Calculated properties

formula & symmetry & system & theory & remark & result & measured \\
\hline
Al2PtIr & P4/mmm, no. 123 & - & DFT-PBEsol & - & volume per atom 13.8 Å³/atom & - \\
V3Nb3Hf2S12 & P1, no. 1 & - & DFT-PBEsol & doubtful & directionally averaged hole effective mass (harmonic mean) 1.795 m_0 & - \\
PbHfO4 & Pmmm, no. 47 & - & hybrid DFT (HSE06) & - & calculated minimum direct band gap 1.718 eV & - \\
PbCdCu2STe3 & Cm, no. 8 & - & hybrid DFT (HSE06) & doubtful & calculated band gap Eg 0.22 eV & - \\
Zn2Mg3O5 & R-3m, no. 166 & - & GAM & - & volume per atom 10.0 Å³/atom & - \\
GaIn2As2Sb & P3m1, no. 156 & under uniaxial strain of +1.6% in the [0001] direction, other dimensions fixed & HSE12 & - & calculated band gap Eg 0.00 eV & - \\
Al3Fe4Ge & Im-3m, no. 229 & - & hybrid DFT (HSE06) & doubtful & volume per atom 11.5 Å³/atom & - \\
alpha-tin monosulfide & Pnma, no. 62 & P = 2 GPa & HSEsol & - & calculated band gap Eg 1.02 eV & SnS (herzenbergite, Pnma) at ambient pressure: band gap = 1.1 eV (indirect) \\
Sn2Be2P3As & C2, no. 5 & - & DFT (r2SCAN) & - & directionally averaged hole effective mass (harmonic mean) 0.230 m_0 & - \\
Al3P2As & Imm2 & - & DFT (LDA) & - & longitudinal wave speed cL in a polycrystal 7.079 km s⁻¹; polycrystalline transverse sound velocity 3.945 km s⁻¹; ΘD (elastic) 474.9 K & - \\
K2TlIn3Br6 & C2 & - & DFT-PBEsol & - & frequency of the highest optical mode at Γ in the computed cell 123.2 cm-1; energy relative to the composition-weighted average of KTl2Br3 and KIn2Br3 in their Immm forms 0.092 meV/atom & - \\
BiNiHf & F-43m, no. 216 & (110) in-plane biaxial strain of +1.5% & hybrid DFT (HSE06) & - & volume per atom 20.1 Å³/atom & - \\
FrLuSe2 & R-3m & +1.6% biaxial strain in the (10-10) plane & DFT (r2SCAN) & - & lattice strain Δd/d0 of the (10-10) planes -0.982 % & - \\
monoclinic arsenic telluride & - & (001) in-plane biaxial strain of -1% & rVV10 & - & strain energy per atom 1.108 meV/atom; ⟨σ∥⟩ (tension positive) -0.597 GPa & - \\
Sn3Ge3Se2Te4 & Cm, no. 8 & P = 6 GPa & rVV10 & - & softest optical mode frequency at q = 0 (negative if unstable) 46.66 cm-1 & - \\
TiBe5 & P6/mmm, no. 191 & - & PET-OMAD-S (machine-learned potential) & - & volume per atom 9.3 Å³/atom & - \\
CdN2F2 & C2/m, no. 12 & - & PBEsol+D3(BJ) & doubtful: the result may have an error that comes from the set-up or the analysis & frequency of the highest optical mode at Γ in the computed cell 2307 cm-1 & - \\
MgSe & P42/mnm & +1.6% biaxial strain in the (100) plane & GW (G0W0@HSE06) & - & calculated minimum direct band gap 4.425 eV & unstrained MgSe (zinc blende, F-43m): band gap = 4.05 eV (300 K) \\
Ag8ScZr & P4/m, no. 83 & - & HISS & - & density of states N(E) averaged over approximately EF ± 0.4 eV 0.212 states/eV per atom; frequency of the highest optical mode at Γ in the computed cell 211.0 cm-1 & - \\
GaInAs2 & Pmc21, no. 26 & - & DFT-PBEsol & - & volume per atom 25.3 Å³/atom & - \\
Cs2O8IBr & I-4m2, no. 119 & - & DD-RSH-CAM & - & calculated minimum direct band gap 8.151 eV & - \\
Co4NbSc & F-43m, no. 216 & (110) in-plane biaxial strain of -1% & SCAN & - & density of states N(E) averaged over approximately EF ± 0.2 eV 1.223 states/eV per atom & - \\
Ba2Sb & I4/mmm, no. 139 & - & DFT (r2SCAN) & - & E_form -1.09 eV per atom & - \\
Ti2GeSi3 & C2, no. 5 & - & DFT (r2SCAN) & - & density of states N(E) averaged over approximately EF ± 0.2 eV 0.349 states/eV per atom; Drude plasma energy ħω_p averaged over directions 5.240 eV; direction-averaged ρλ 12.45 10⁻¹⁶ Ω m² & - \\
sodium tetrafluoroaurate (NaAuF4) & I4/mcm, no. 140 & - & hybrid DFT (HSE06) & - & E_form -1.78 eV per atom & - \\
niobium monosulfide (NbS) & P-6m2, no. 187 & - & rev-vdW-DF2 & - & density of states N(E) averaged over approximately EF ± 0.4 eV 0.616 states/eV per atom & - \\
TiSc2O & P63/mmc, no. 194 & - & DFT-PBEsol & - & softest optical mode frequency at q = 0 (negative if unstable) 70.55 cm-1 & - \\
Hg4CdMgTe6 & P3m1, no. 156 & (0001) in-plane biaxial strain of +0.5% & PET-OMat-S (machine-learned potential) & - & strain energy per atom 0.385 meV/atom; ⟨σ∥⟩ (tension positive) 0.339 GPa & - \\
BaB2PbO6 & R-3, no. 148 & - & DFT-PBEsol & - & volume per atom 13.6 Å³/atom & - \\
Al9NbTaW & Fmm2, no. 42 & - & hybrid DFT (HSE06) & - & calculated band gap Eg 0.00 eV & - \\
AlInScHf & I4/mmm, no. 139 & - & DFT-PBEsol & - & density of states N(E) averaged over approximately EF ± 0.2 eV 0.945 states/eV per atom; G_Hill 49.71 GPa; Young's modulus (Voigt–Reuss–Hill average) 126.8 GPa; elastic stiffness coefficient c11 152.8 GPa; elastic stiffness coefficient c12 48.13 GPa; elastic stiffness coefficient c13 75.84 GPa & - \\
TaFeTeSe2 & Pm, no. 6 & - & DFT (r2SCAN) & not the ground state; doubtful: it includes the strain energy of another functional's geometry & energy relative to the composition-weighted average of FeTaTe3 and FeTaSe3 in their P21/m forms 1.913 meV/atom & - \\